Simulation summary

Task: estimate the r2SCAN+rVV10 result for tetragonal HfSiF8 [P-421m].
Answer: magnetic moment per atom 0.00 Bohr magnetons per atom

Task: estimate the r2SCAN meta-GGA result for tetragonal YCu2Si [I4/mmm].
Answer: magnetic moment per atom 0.00 Bohr magnetons per atom

Q: What does r2SCAN meta-GGA give for hexagonal Na2TcPb [P-6m2] (remark: the magnetic order is undecided)?
A: The magnetic moment per atom is 0.00 Bohr magnetons per atom.

Q: What does r2SCAN meta-GGA give for triclinic Bi5Mn7O18 [P-1]?
A: The magnetic moment per atom is 0.00 Bohr magnetons per atom.